Calculated properties

With DFT (LDA), we obtain for ordered Ta0.75Nb0.25N (C2, monoclinic) (remark: doubtful: it includes the strain energy of another functional's geometry) an E_mix (ref. NbN and TaN, both I41md) of -2.402 meV atom⁻¹.